First-principles data

compound; space group; case; functional; result
LaNi2In5; Immm; -; r2SCAN; "ε_2 at 3 eV excluding the intraband (Drude) term 18; ε_2 at 5 eV excluding the intraband (Drude) term 8.4"
TaCeO4Br; C2/m; -; r2SCAN shifted to the HSE06 gap; "theoretical E_onset − E_g 0.17 eV; threshold energy for direct absorption of 10 per micrometer 2.10 eV; direct-transition absorption coefficient α(589 nm) 10 per μm; ideal solar cell efficiency for a 0.5 μm thick absorber with direct absorption only 23.6 %"
Pt3Zr; P6_3/mmc; -; r2SCAN; "lightness (L*) 80; CIELAB a* (+ red, − green) 0.00; yellowness (b*) 2; C* (CIELAB color) 2"
NpTlRbBr6; P-31c; -; r2SCAN+U; "magnitude of the Np spin magnetic moment with spin-orbit coupling 2.84 μB; total m_s (with SOC) 2.88 μB per formula unit"
Na3AlBi2; Ibam; -; HSE06; "theoretical lowest direct bandgap 0.70 eV; theoretical SOC-corrected band gap 0.16 eV; theoretical E_g^dir (with SOC) 0.16 eV"
Bi2O9Se2; P-1; -; r2SCAN; "m_e* (2° from a*) 0.76 m_e; electron effective mass along a direction 16° from [01−1] 11 m_e; electron effective mass along a direction 3° from [011] 35 m_e"
InMgSr; Pnma; -; r2SCAN; bulk elastic modulus 34 GPa
SnCdSbP; Cc; Sn-119 Mossbauer data; r2SCAN+rVV10; "δ(Sn) relative to CaSnO3 or SnO2 1.82 mm/s; ΔE_Q(Sn) 0.10 mm/s; EFG tensor eigenvalue V_zz for Sn -1.14 ×10²¹ V/m²; quadrupole asymmetry parameter for tin 0.53"